We ran DFT (r2SCAN) on DyCoSi (space group Pnma) and found that its unscreened intraband plasma energy is 2.20 eV, its lowest principal unscreened plasma frequency is 2.03 eV, its ħω of the lowest plasmon is 16.52 eV, its solar energy absorption of an opaque layer is 51 %, its T$_{vis}$ of a 10 nm film is 26 % and its spectral width of the hyperbolic regime is 0.00 eV.